Simulation summary

DFT-r2SCAN predicts that the (100) surface of Co3Sn7 (space group Im-3m) (no spin) has a work function of 4.46 eV.